Simulation summary

According to r²SCAN, substitutional molybdenum on the titanium site (Mo(Ti)) in Ti2WNi in No. 225 (1-in-16 replacement) has a density of states within about 0.4 eV of the Fermi level of 0.650 states/eV per atom.
At the HSE level, the neutral gold vacancy (V(Au)) (next to 6 Au, 2 La and 4 Zn) in LaAu7Zn5 in No. 5 (cell size N_atoms = 26) shows a density of states within about 0.4 eV of the Fermi level of 0.318 states/eV per atom.
At the r2SCAN+rVV10 level, Y3RuGa3Ge2 in No. 157 shows a density of states within about 0.4 eV of the Fermi level of 0.295 states/eV per atom.
At the PBEsol+U level, substitutional germanium on the oxygen site (Ge(O)) (next to 2 Cu and 1 Mo) in CuMoO4-III (1-in-16 replacement) (remark: not the ground state) shows a density of states within about 0.4 eV of the Fermi level of 0.066 states/eV per atom, a net spin moment of the cell of 0.000 μB and a largest spin moment on one atom of 0.001 μB.
According to mBEEF, rock-salt InAs in Fm-3m (remark: doubtful) has a density of states within about 0.4 eV of the Fermi level of 0.540 states/eV per atom.
According to AM05, A15 W3Si has a density of states within about 0.4 eV of the Fermi level of 0.431 states/eV per atom.
At the LDA level, Sn4S3Se2Te3 in No. 156 shows a density of states within about 0.4 eV of the Fermi level of 0.292 states/eV per atom.
At the HSE level, a neutral native nickel interstitial (Ni(i)) in RuNiAl12 in No. 38 (cell size N_atoms = 28) shows a density of states within about 0.4 eV of the Fermi level of 0.329 states/eV per atom.
According to GGA-PBEsol, a neutral boron-on-palladium antisite defect (B(Pd)) in Ba2Pd6BSb in No. 12 (cell size N_atoms = 30) has a density of states within about 0.4 eV of the Fermi level of 0.475 states/eV per atom.
According to HISS, In3Se2 in Fdd2 has a density of states within about 0.4 eV of the Fermi level of 0.161 states/eV per atom.
According to LDA, Nb4Sn8S12Se11Cl in No. 156 has a density of states within about 0.4 eV of the Fermi level of 0.241 states/eV per atom.
According to HSEsol, the neutral scandium vacancy (V(Sc)) (16-fold site) in Sc3Ni7P4 in No. 12 (cell size N_atoms = 28) has a density of states within about 0.4 eV of the Fermi level of 0.395 states/eV per atom.